## V6Ga5 (P63/mmc)
r²SCAN results
per-atom electron population of the occupied V(3d) states: 3.9
normalized first moment of the occupied V 3d projected density of states about E_F: -1.51 eV
per-atom electron population of the occupied Ga(4s) states: 1.2
normalized first moment of the occupied Ga 4s projected density of states about E_F: -6.61 eV
per-atom electron population of the occupied Ga(4p) states: 2.4
normalized first moment of the occupied Ga 4p projected density of states about E_F: -2.93 eV

## TlCaCeBr6 (P-31c)
r²SCAN+U results
per-atom electron population of the occupied Tl(6s) states: 2.0
mean energy of the filled thallium 6s states measured from the valence band edge: -4.07 eV
per-atom electron population of the occupied Tl(6p) states: 0.7
per-atom electron population of the occupied Ce(5d) states: 1.6
per-atom electron population of the occupied Ce(4f) states: 1.2
mean energy of the filled cerium 4f states measured from the valence band edge: -0.13 eV

## La2Rh3AuSb4 (No. 115)
r²SCAN results
per-atom electron population of the occupied Au(5d) states: 9.6
normalized first moment of the occupied Au 5d projected density of states about E_F: -5.32 eV
per-atom electron population of the occupied Sb(5s) states: 1.5
normalized first moment of the occupied Sb 5s projected density of states about E_F: -10.18 eV
per-atom electron population of the occupied Sb(5p) states: 3.3
normalized first moment of the occupied Sb 5p projected density of states about E_F: -3.81 eV

## PtSnTe (P213)
r²SCAN results
per-atom electron population of the occupied Pt(5d) states: 8.9
mean energy of the filled platinum 5d states measured from the valence band edge: -3.65 eV
per-atom electron population of the occupied Sn(5s) states: 1.6
mean energy of the filled tin 5s states measured from the valence band edge: -7.16 eV
per-atom electron population of the occupied Sn(5p) states: 2.4
mean energy of the filled tin 5p states measured from the valence band edge: -3.22 eV

## distorted infinite-layer CaFeO2
r²SCAN+U results
per-atom electron population of the occupied Fe(3d) states: 6.1
mean energy of the filled iron 3d states measured from the valence band edge: -3.56 eV
per-atom electron population of the occupied O(2p) states: 5.3
mean energy of the filled oxygen 2p states measured from the valence band edge: -3.03 eV

## double perovskite strontium yttrium tantalate
r²SCAN results
per-atom electron population of the occupied Y(4d) states: 1.2
mean energy of the filled yttrium 4d states measured from the valence band edge: -2.15 eV
per-atom electron population of the occupied Ta(5d) states: 2.3
mean energy of the filled tantalum 5d states measured from the valence band edge: -3.06 eV
per-atom electron population of the occupied O(2p) states: 5.1
mean energy of the filled oxygen 2p states measured from the valence band edge: -1.53 eV

## FrBiS2 (No. 166)
r²SCAN+rVV10 results
per-atom electron population of the occupied Bi(6s) states: 2.0
mean energy of the filled bismuth 6s states measured from the valence band edge: -9.53 eV
per-atom electron population of the occupied Bi(6p) states: 2.1
per-atom electron population of the occupied S(3p) states: 4.9
mean energy of the filled sulfur 3p states measured from the valence band edge: -1.63 eV

## Ba3Ga2Si3 (No. 63)
r²SCAN results
per-atom electron population of the occupied Ba(5p) states: 5.9
normalized first moment of the occupied Ba 5p projected density of states about E_F: -14.05 eV
per-atom electron population of the occupied Ga(4s) states: 1.2
normalized first moment of the occupied Ga 4s projected density of states about E_F: -6.96 eV
per-atom electron population of the occupied Ga(4p) states: 2.4
normalized first moment of the occupied Ga 4p projected density of states about E_F: -3.68 eV

## Cu2GeSeS2 (No. 44)
r²SCAN results
per-atom electron population of the occupied Cu(3d) states: 9.7
normalized first moment of the occupied Cu 3d projected density of states about E_F: -2.36 eV
per-atom electron population of the occupied Ge(4s) states: 1.3
normalized first moment of the occupied Ge 4s projected density of states about E_F: -10.73 eV
per-atom electron population of the occupied Ge(4p) states: 2.2
per-atom electron population of the occupied Se(4p) states: 4.5

## Fe2RhIr9 (No. 123)
r²SCAN results
per-atom electron population of the occupied Fe(3d) states: 6.5
normalized first moment of the occupied Fe 3d projected density of states about E_F: -3.52 eV
per-atom electron population of the occupied Rh(4d) states: 8.1
normalized first moment of the occupied Rh 4d projected density of states about E_F: -3.66 eV
per-atom electron population of the occupied Ir(5d) states: 7.9
normalized first moment of the occupied Ir 5d projected density of states about E_F: -3.60 eV

## MgCoRuP2 (No. 119)
r²SCAN results
per-atom electron population of the occupied Co(3d) states: 8.1
normalized first moment of the occupied Co 3d projected density of states about E_F: -2.30 eV
per-atom electron population of the occupied Ru(4d) states: 7.6
normalized first moment of the occupied Ru 4d projected density of states about E_F: -3.69 eV
per-atom electron population of the occupied P(3p) states: 3.7
normalized first moment of the occupied P 3p projected density of states about E_F: -5.75 eV

## Cs2PbZrO4 (No. 59)
r²SCAN results
per-atom electron population of the occupied Zr(4d) states: 2.1
mean energy of the filled zirconium 4d states measured from the valence band edge: -2.16 eV
per-atom electron population of the occupied O(2p) states: 5.0
mean energy of the filled oxygen 2p states measured from the valence band edge: -1.52 eV

## Nb3InC (No. 63)
r²SCAN results
per-atom electron population of the occupied C(2p) states: 3.1
normalized first moment of the occupied C 2p projected density of states about E_F: -4.53 eV

## Pb2CeMnO6 (No. 12)
r²SCAN+U results
per-atom electron population of the occupied Pb(6s) states: 1.8
mean energy of the filled lead 6s states measured from the valence band edge: -5.96 eV
per-atom electron population of the occupied Pb(6p) states: 0.9
mean energy of the filled lead 6p states measured from the valence band edge: -3.14 eV
per-atom electron population of the occupied Ce(5d) states: 1.5
mean energy of the filled cerium 5d states measured from the valence band edge: -3.84 eV

## Sc5IrAu4 (No. 123)
r²SCAN results
per-atom electron population of the occupied Sc(3d) states: 1.8
normalized first moment of the occupied Sc 3d projected density of states about E_F: -2.62 eV
per-atom electron population of the occupied Ir(5d) states: 8.2
normalized first moment of the occupied Ir 5d projected density of states about E_F: -3.08 eV
per-atom electron population of the occupied Au(5d) states: 9.6
normalized first moment of the occupied Au 5d projected density of states about E_F: -5.22 eV

## C11H8BrN3O (No. 2)
r²SCAN+rVV10 results
per-atom electron population of the occupied C(2p) states: 2.6
mean energy of the filled carbon 2p states measured from the valence band edge: -5.09 eV
per-atom electron population of the occupied H(1s) states: 0.7
mean energy of the filled hydrogen 1s states measured from the valence band edge: -6.06 eV
per-atom electron population of the occupied O(2p) states: 4.6
mean energy of the filled oxygen 2p states measured from the valence band edge: -3.21 eV

## Ti6CoP2 (No. 189)
r²SCAN results
per-atom electron population of the occupied Ti(3d) states: 3.0
normalized first moment of the occupied Ti 3d projected density of states about E_F: -1.66 eV
per-atom electron population of the occupied Co(3d) states: 7.9
normalized first moment of the occupied Co 3d projected density of states about E_F: -2.31 eV
per-atom electron population of the occupied P(3p) states: 3.9
normalized first moment of the occupied P 3p projected density of states about E_F: -4.18 eV

## EuVO2(SeO3)2 (P-1)
r²SCAN results
per-atom electron population of the occupied Se(4p) states: 2.1
mean energy of the filled selenium 4p states measured from the valence band edge: -4.76 eV
per-atom electron population of the occupied O(2p) states: 4.8
mean energy of the filled oxygen 2p states measured from the valence band edge: -2.60 eV

## cubic Cu3B7O13Br
r²SCAN+U results
per-atom electron population of the occupied Br(4p) states: 5.7
mean energy of the filled bromine 4p states measured from the valence band edge: -0.68 eV

## C16H4F8S4 (P21/c)
r²SCAN+rVV10 results
per-atom electron population of the occupied F(2p) states: 4.9
mean energy of the filled fluorine 2p states measured from the valence band edge: -8.29 eV

## Tl2S (R3)
r²SCAN+rVV10 results
per-atom electron population of the occupied Tl(6s) states: 1.7
mean energy of the filled thallium 6s states measured from the valence band edge: -4.78 eV
per-atom electron population of the occupied Tl(6p) states: 1.1
per-atom electron population of the occupied S(3p) states: 4.6
mean energy of the filled sulfur 3p states measured from the valence band edge: -2.27 eV

## Mg17Ga12 (No. 217)
r²SCAN results
per-atom electron population of the occupied Ga(4s) states: 1.4
normalized first moment of the occupied Ga 4s projected density of states about E_F: -6.36 eV
per-atom electron population of the occupied Ga(4p) states: 3.0
normalized first moment of the occupied Ga 4p projected density of states about E_F: -3.33 eV

## Nb4SnC2Se (No. 187)
r²SCAN results
per-atom electron population of the occupied C(2p) states: 3.2
normalized first moment of the occupied C 2p projected density of states about E_F: -4.82 eV
per-atom electron population of the occupied Se(4p) states: 4.4
normalized first moment of the occupied Se 4p projected density of states about E_F: -5.32 eV

## Na4Pt3 (No. 191)
r²SCAN results
per-atom electron population of the occupied Pt(5d) states: 9.2
normalized first moment of the occupied Pt 5d projected density of states about E_F: -2.58 eV

## MnFe2Co3 (No. 123)
r²SCAN results
per-atom electron population of the occupied Mn(3d) states: 5.8
normalized first moment of the occupied Mn 3d projected density of states about E_F: -2.00 eV
per-atom electron population of the occupied Fe(3d) states: 6.7
normalized first moment of the occupied Fe 3d projected density of states about E_F: -3.07 eV
per-atom electron population of the occupied Co(3d) states: 7.8
normalized first moment of the occupied Co 3d projected density of states about E_F: -2.27 eV

## Sr4RhCuZn2 (P-6m2)
r²SCAN+rVV10 results
per-atom electron population of the occupied Rh(4d) states: 9.0
normalized first moment of the occupied Rh 4d projected density of states about E_F: -1.92 eV
per-atom electron population of the occupied Cu(3d) states: 9.9
normalized first moment of the occupied Cu 3d projected density of states about E_F: -3.16 eV
per-atom electron population of the occupied Zn(3d) states: 10
normalized first moment of the occupied Zn 3d projected density of states about E_F: -7.36 eV

## quaternary Heusler TaFeCoAl
r²SCAN results
per-atom electron population of the occupied Al(3p) states: 2.6
normalized first moment of the occupied Al 3p projected density of states about E_F: -3.76 eV

## CrMnFe2 (P4mm)
r²SCAN results
per-atom electron population of the occupied Cr(3d) states: 5.1
normalized first moment of the occupied Cr 3d projected density of states about E_F: -2.75 eV
per-atom electron population of the occupied Mn(3d) states: 5.7
normalized first moment of the occupied Mn 3d projected density of states about E_F: -2.49 eV
per-atom electron population of the occupied Fe(3d) states: 6.8
normalized first moment of the occupied Fe 3d projected density of states about E_F: -2.56 eV

## Ca2Rh2Tl3 (No. 12)
r²SCAN results
per-atom electron population of the occupied Rh(4d) states: 8.6
normalized first moment of the occupied Rh 4d projected density of states about E_F: -1.84 eV
per-atom electron population of the occupied Tl(6s) states: 1.4
normalized first moment of the occupied Tl 6s projected density of states about E_F: -6.83 eV
per-atom electron population of the occupied Tl(6p) states: 2.2
normalized first moment of the occupied Tl 6p projected density of states about E_F: -2.65 eV

## Sc3GaS2 (No. 71)
r²SCAN results
per-atom electron population of the occupied Sc(3d) states: 1.9
normalized first moment of the occupied Sc 3d projected density of states about E_F: -2.81 eV
per-atom electron population of the occupied Ga(4s) states: 1.3
normalized first moment of the occupied Ga 4s projected density of states about E_F: -6.30 eV
per-atom electron population of the occupied Ga(4p) states: 2.6
normalized first moment of the occupied Ga 4p projected density of states about E_F: -1.57 eV

## C4H5N3O2 (No. 14)
r²SCAN+rVV10 results
per-atom electron population of the occupied N(2p) states: 3.5
mean energy of the filled nitrogen 2p states measured from the valence band edge: -3.75 eV

## Sr3Ga2(SeO3)6 (R-3c)
r²SCAN results
per-atom electron population of the occupied O(2p) states: 4.9
mean energy of the filled oxygen 2p states measured from the valence band edge: -2.51 eV